Computed values

r2SCAN+rVV10 gives one He atom in GeSe₂ in the amorphous state (transition-state structure in one cell's limiting constriction, whose centre lies 2.21 Å from the nearest atom of the undistorted network, shortest contact 2.81 Å from guest He to host Se) (remark: a learned potential made the glass) a net Bader charge of the helium atom of -0.04 e, a maximum displacement magnitude among the glass matrix atoms of 0.67 Å and a strain energy of the glass network of 0.12 eV.

r2SCAN+rVV10 predicts that one He atom in amorphous La2Si2O7 (at one cell's bottleneck, in a ring of 3 La, 1 Si and 4 O atoms, centred 1.87 Å from the nearest atom of the undisturbed glass, closest contact He to O 2.09 Å, at the transition state) (remark: a learned potential made the glass) has a net Bader charge of the helium atom of -0.04 e, a maximum displacement magnitude among the glass matrix atoms of 0.30 Å and a strain energy of the glass network of 0.27 eV.

r2SCAN+rVV10 predicts that one He atom in amorphous CaMgSi2O6 (at one cell's bottleneck, centred 1.92 Å from the nearest atom of the undisturbed glass, closest contact He to Ca 2.14 Å, at the transition state) (remark: a learned potential made the glass; bonds of the glass change; what the saddle joins is unconfirmed; the barrier is only a lower bound for its path) has a net Bader charge of the helium atom of -0.04 e, a maximum displacement magnitude among the glass matrix atoms of 1.52 Å, a strain energy of the glass network of 0.34 eV and a strain energy remaining after removal of the gas of 0.12 eV.